formula; symmetry; system; functional; remark; result
a shorted capacitor of wurtzite Zn0.67Mg0.33O (0001) between Ti(0001) electrodes; -; 8 cation planes thick, ordered alloy with zigzag chains of the rarer cation, hcp Ti strained to fit the film, single domain; r2SCAN+rVV10; "not checked against measurements; an electrode reconstructed; an interface reacted; a band edge is near the Fermi level in r2SCAN+rVV10, so carriers may spill into the film"; out-of-plane electric field in the film (negative if it opposes the polarization) 1.5 MV/cm
RuCl4 on the (0001) surface of ruthenium precovered with 11.8 hydrogen atoms per nm²; -; 1.02 nm² cell; r2SCAN+rVV10//rev-vdW-DF2; "the same calculation in rev-vdW-DF2 missed its lab check on clean surfaces; it may split as it lands; may be bound too weakly, as this method favours another spin"; change in adsorption energy from the clean surface (positive if weaker) 2.29 eV
GaEt3 adsorbed on bare θ-TaN(0001), ending in Ta; -; coverage 1.12 per nm², reacted: split into GaC4H10 (on Ta), C2H4 (on Ta) and H (on Ta), 1 Ga-C and 1 C-H bonds opened; r2SCAN+rVV10; "this method missed its lab check; the surface is metastable, as it has a lower form; other products may be lower"; reactive adsorption energy from the gas (negative if exothermic) -5.86 eV
dissociation of adsorbed Rh(CH2CHCH2)(CH2CHCH) into adsorbed Rh(CH2CHCH2) and CH2CHCH on mixed Al/Rh-terminated RhAl(110) precovered with 11.9 aluminum atoms per nm²; -; 1.01 nm² cell; harmonic transition-state theory on r2SCAN+rVV10//rev-vdW-DF2; "the same calculation in rev-vdW-DF2 missed its lab check on clean surfaces' barriers; DFT didn't follow the whole path"; "log10 of the forward rate constant in s⁻¹ (200 °C) 9.7; log10 of the forward rate constant in s⁻¹ (300 °C) 10.3; log10 of the forward rate constant in s⁻¹ (400 °C) 10.7; log10 of the backward rate constant in s⁻¹ (300 °C, per site at unit coverages) -3.9"
AlI3 adsorbed on Al-terminated γ-TiAl(110) precovered with 3.7 CH3CH(CH3)O per nm²; -; 1.37 nm² cell; RPBE//rev-vdW-DF2; "the same calculation in rev-vdW-DF2 missed its lab check on clean surfaces; the surface itself rearranges; the layer rearranges into a higher form than its reference, and a lower one may exist; it may split as it lands; the search may have missed a lower arrangement of the layer"; adsorption energy (negative if bound) 1.92 eV
bare Rh(111) slab; -; "W atom (in Cl2OW; bonded to O and 2 Cl, and to 2 Rh of the surface) of reacted WOCl4 (split into Cl2OW (on Rh) and 2 × Cl (on Rh)), coverage 1.01 per nm²"; r2SCAN on r2SCAN+rVV10 geometries; other products may be lower; "Bader charge of W (ground state) 1.93 e; Bader charge of W (with the core hole, counting its charge) 1.50 e; adsorbate's gain of Bader electrons with the core hole (which overstates the charge transfer) 1.22"
N adsorbed on Al-terminated Al3Ti(110); -; 1.4 N atoms/nm², most stable site; r2SCAN+rVV10 on rescaled rev-vdW-DF2 geometries; the same calculation in rev-vdW-DF2 missed its lab check on pure metals; adsorption energy (N taken from gaseous NH3 minus 3/2 H2, negative if exothermic) -0.43 eV
equilibrium [As(HPO4)(OH)4]⁻ ⇌ [AsO2(HPO4)(OH)]²⁻ + H2O + H⁺ in aqueous solution; -; ligand, in any protonation state: phosphate; DLPNO-CCSD(T)/CBS//B3LYP-D4 plus ωB97M-V/SMD solvation with no outer waters and a literature proton hydration energy; "the same calculation in ωB97M-V/SMD missed its lab check; the method's mean absolute error on like measurements is 4.4 log units"; pKa at 25 °C 0.7
diamond (carbon); -; Mg_{C}-Al_{C} associate, in its lowest form at each charge; r²SCAN; -; "relaxation volume (charge 0) 16.7 Å³; slope of the formation energy with tensile biaxial strain in the (001) plane (charge 0, minimum over orientations) -876 meV/%; slope of the formation energy with tensile biaxial strain in the (001) plane (charge 0, maximum over orientations) -818 meV/%; slope of the formation energy with tensile strain under uniaxial stress along [110] (charge 0, minimum over orientations) -598 meV/%; slope of the formation energy with tensile strain under uniaxial stress along [110] (charge 0, maximum over orientations) -267 meV/%"
sandwich of non-crystalline SiO2 between TiN(001) slabs (oxygen content raised by 1.7 atoms per nm²); -; "Al on N's site (2.0 Å into the amorphous SiO2 from the electrode's outer plane; nearest its centre are Al at 0.0 Å, O at 1.8 Å and O at 1.8 Å) in a stack"; PBEsol on r2SCAN geometries; "atoms' shifts narrowly missed their lab check; one small model of the interface; atoms move off their sites"; "initial-state O 1s binding-energy shift caused by the defect (one atom 1.8 Å from the defect's centre, the lower in value of 2 sorts there) 0.71 eV; initial-state O 1s binding-energy shift caused by the defect (one atom 1.8 Å from the defect's centre, the higher in value of 2 sorts there) 0.88 eV; initial-state Ti 2p binding-energy shift caused by the defect (one atom 2.8 Å from the defect's centre) -0.82 eV; initial-state Ti 2p binding-energy shift caused by the defect (one atom 3.0 Å from the defect's centre) -0.18 eV; initial-state Ti 2p binding-energy shift caused by the defect (one atom 3.1 Å from the defect's centre) -0.75 eV; initial-state Si 2p binding-energy shift caused by the defect (one atom 3.1 Å from the defect's centre) 0.54 eV"
amorphous oxide with a metal composition of In:Ga:Zn = 2:3:1; -; "O atom (bonded to 2 Ga and 1 Zn; 3.40 Å from the defect) at an O vacancy (charge 0; the missing O was bonded to 3 In and 1 Ga; nearest metals In at 1.7 Å, In at 2.3 Å, Ga at 2.5 Å, Ga at 2.8 Å and In at 2.8 Å)"; r²SCAN; "not checked against measurements; a learned potential made the glass; with the core hole its sign may differ"; "initial-state O 1s binding-energy shift (relative to its element's mean in the defect-free film) -0.02 eV; initial-state O 1s binding-energy shift (relative to the same atom without the defect) 0.16 eV"
bond scission of adsorbed SiBr(CH3)2 that gives Si(CH3)2* and Br* on tungsten (110); -; -; harmonic transition-state theory on rev-vdW-DF2; this method missed its lab check on barriers; "log10 of the forward rate constant in s⁻¹ (200 °C) 11.8; log10 of the forward rate constant in s⁻¹ (300 °C) 11.8; log10 of the forward rate constant in s⁻¹ (400 °C) 11.8; log10 of the backward rate constant in s⁻¹ (300 °C, per site at unit coverages) -13.1"
gas-phase ion-pair formation e⁻ + BH(tBu)2 → B(tBu)2⁺ + H⁻ + e⁻; -; -; CCSD(T)//ωB97X-D3(BJ); not checked against measurements; thermochemical threshold energy at 0 K 9.22 eV
wurtzite BeO doped with 25% Mg on the cation sites; -; stress-free, one quasi-random Be36Mg12O48 cell, uniform polarization reversal through the layered hexagonal structure; r2SCAN+rVV10; -; "volume per cation site (at the transition state) 16.73 Å³; c/a ratio (at the transition state) 1.634; theoretical band gap (at the transition state) 5.51 eV"
ZnInGaO4; R3m; Co on In's site, ordered model, neutral, 1e20 defects/cm³; PBEsol (partly with r2SCAN force constants) + T-matrix and Boltzmann transport; "the same calculation in r2SCAN missed its lab check; the real, disordered material conducts heat much less well"; "mean phonon-defect scattering rate (0.5 THz) 0.011 ns⁻¹; mean phonon-defect scattering rate (1.5 THz) 0.96 ns⁻¹; mean phonon-defect scattering rate (3 THz) 21 ns⁻¹"
amorphous oxide with a metal composition of In:Ga:Zn = 1:2:1; -; O atom (bonded to 2 Ga and 1 Zn at 1.83 to 2.02 Å), defect-free, quenched sample 6; HSE06 on r2SCAN geometries; "such values missed their lab check; a learned potential made the glass"; quadrupole coupling C_Q of ¹⁷O 5.49 MHz
WOCl4* dissociation to WCl4* + O* on the (112) face of Si-terminated tetragonal WSi2 carrying 3.2 N(CH3)2 per nm²; -; 1.24 nm² cell; rev-vdW-DF2; "this method missed its lab check on clean surfaces' barriers; the barrier may be far too high, as the path may not begin at the reactant's lowest pose; the surface itself rearranges; the path may rise further; any barrier to entering the layer is left out; only an estimate, as no saddle converged"; energy of the transition state relative to the gas-phase reactant -0.65 eV
indium gallium oxide (amorphous, 2 In per 1 Ga); -; "O atom (bonded to 3 In and 1 Ga; 3.23 Å from the defect) at interstitial H (charge +1; as a hydroxyl; nearest metals In at 2.5 Å, In at 2.6 Å, Ga at 2.6 Å, In at 3.0 Å and In at 3.3 Å)"; r²SCAN; "not checked against measurements; a learned potential made the glass; without the cell's charged background, about 0.2 eV higher per unit of positive charge; with the core hole its sign may differ"; "initial-state O 1s binding-energy shift (relative to its element's mean in the defect-free film) 0.23 eV; initial-state O 1s binding-energy shift (relative to the same atom without the defect) 0.10 eV"
Ti-terminated TiN(111) surface, free of adsorbates; -; etch step SF6(g) → 6 F (each on 3 Ti) + S (on 3 Ti) (SF6 breaking its S-F bond), 0.93 nm² cell; r2SCAN+rVV10; "not checked against measurements; its electronic state is in doubt; r2SCAN+rVV10's magnetism here may be an artefact"; adsorption energy before reaction (negative if bound) -0.21 eV
unmodified ZrO2(001) in the monoclinic phase; -; ordered monolayer of the carboxylic acid C5H10O2 (R-COOH → RCOO* + H*, R = butyl, H* on a surface anion); rev-vdW-DF2; "this kind of calculation missed its lab check; at one density or more, includes a rearrangement of the surface"; packing density with the lowest energy per molecule (out of 2.48 and 3.73) 2.48 molecules/nm²
single germanium adatom on the silicon (100)-(2×1) surface with one chlorine atom bonded to every dimer atom; -; -; r2SCAN+rVV10; "a lower site may have been missed; may depend on the cell and k-mesh"; "distance to the nearest Cl atom (at the easiest hop's saddle) 2.48 Å; height above the clean surface's outermost atom (at the easiest hop's saddle) 1.30 Å; Bader charge (at the easiest hop's saddle) 0.63 e; magnitude of its Hirshfeld spin moment (at the easiest hop's saddle) 0.84 μB"
molybdenum; Im-3m; pair of substitutional copper (replacing molybdenum) and interstitial carbon atoms, 108-site supercell; PBEsol on rescaled r2SCAN geometries; "not checked against measurements; the interaction reaches far, so further shells and periodic images may matter"; binding energy (of the most stable configuration found, positive if they attract) 0.807 eV
a-HfO2/a-In2O3 stack; -; "Hf atom (bonded to 6 O at 2.01 to 2.60 Å; 2.4 Å from the defect's centre; 0.6 Å into the amorphous HfO2 from the interface) at an O vacancy (charge +2; at the interface) in a stack"; HSE06 ΔSCF; "atoms' shifts narrowly missed their lab check; one small model of the interface; includes a wider rearrangement of the stack; the frozen core made Hf's shifts 21% too large in test molecules"; core-level Hf 4f binding-energy shift (relative to the same atom without the defect) 0.49 eV
4H-SiC; P63mc; As on Si's site next to N on C's site, in its lowest form at each charge; DD-r2SCAN; "the pair may not be bound; not checked against measurements"; "relaxation volume (charge +2, Fermi level at the valence band top) -0.3 Å³; relaxation volume (charge +2, Fermi level at the conduction band bottom) 0.6 Å³; slope of the formation energy with tensile biaxial strain in the (001) plane (charge +2, Fermi level at the valence band top) -63 meV/%; slope of the formation energy with tensile strain under uniaxial stress along [100] (charge +2, Fermi level at the valence band top, minimum over orientations) -27 meV/%; slope of the formation energy with tensile strain under uniaxial stress along [100] (charge +2, Fermi level at the valence band top, maximum over orientations) -22 meV/%"
oxygen interstitial in the subsurface region of tetragonal MoSi2(112) (Si-terminated); -; the most weakly bound atom of an adsorbed layer of 9.7 O atoms/nm² (8 per cell), with the others left on the surface, most stable site 2.15 to 4.3 Å deep; rev-vdW-DF2; "this method missed its lab check on pure metals; the layer reconstructs the surface, and other reconstructions may be lower; reference state: metastable, as a structure with another adatom moved lies lower"; energy relative to O on the surface 3.55 eV
gallium phosphide; -; Pt_{Ga}, charge +1, spin 1, about Cs symmetry, nucleus: P with 1 Pt at 2.32 Å and 3 Ga at 2.37 to 2.41 Å, 2.32 Å from the atom with the most spin, mean of 2 alike; PBEsol on HSE06 geometries; the ground state is unsure; net spin on the atom (in its Voronoi cell) 0.185 electrons
extra Mo atom in densified amorphous SiO2; -; charge +3, mean over cells' lowest sites; r²SCAN; "this method missed its lab check; the glass is a bond-switching model"; distance from Mo to its nearest atom 2.02 Å
amorphous Ga-Zn oxide (Ga:Zn = 5:1); -; "Ga atom (bonded to 5 O; 3.61 Å from the defect) at an O vacancy holding one H (charge -1; as H on metal; the missing O was bonded to 2 Ga and 2 Zn; nearest metals Zn at 1.6 Å, Ga at 1.8 Å, Ga at 2.1 Å, Zn at 2.2 Å and Ga at 3.2 Å)"; HSE06 on r2SCAN geometries; "such values missed their lab check; a learned potential made the glass; metals trap two of the electrons"; quadrupole coupling C_Q of ⁷¹Ga 20.7 MHz
amorphous SiOCN with 11% H (modelled as Si40O40N18C10H14); -; reaction Si-N + HBr → Si-Br + H-N of one molecule with one Si-N bond, at one 1.74 Å bond picked as typical, with the attacked Si bonded to 3 O and 1 N, and the leaving N to 1 H and 2 Si at angles of 107° and 139° to the bond, in the product; r2SCAN+rVV10; "the glass is a bond-switching model; the attacked bond doesn't fully break"; "distance from the attacked Si to the leaving N 2.00 Å; distance from the attacked Si to the molecule's Br 2.46 Å; distance from the molecule's Br to the transferred H 2.82 Å; distance from the leaving N to the transferred H 1.04 Å"
short-circuited Ir(111)/Hf0.5Zr0.5O2(111)/Ir(111) capacitor with the film in the ferroelectric Pca2_1 phase; -; 6 cation planes thick, ordered alloy, fcc Ir strained to fit the film, abrupt single-domain model, polarization counted from cubic fluorite, with 1/2 O added and 1/2 H added for each outermost cation at its top interface, at the top electrode; LDA on r2SCAN+rVV10 geometries; "the same calculation in r2SCAN+rVV10 missed its lab check; includes any change in the interface's bonding"; change in the electron barrier on polarization switching (pointing away from the electrode minus toward it) -0.31 eV
Al; Fm-3m; randomly placed Ag atoms on Al sites, 12.0 per 100 lattice sites; GGA-PBEsol; -; density of states at the Fermi level 0.38 states/(eV atom)
dangling bond on an N atom bonded to two Si and one Ga, near Si3N4/polar-GaN interfaces; -; 1.3 Å into the amorphous Si3N4 from interface 1, the Ga face, (0001), of GaN against Si3N4, Fermi level at the VBM of GaN, against H2 molecules; r²SCAN; "one site in one model; not checked against measurements"; "formation energy from the H-passivated site (charge +1) 1.76 eV; formation energy from the H-passivated site (charge -1) 2.65 eV"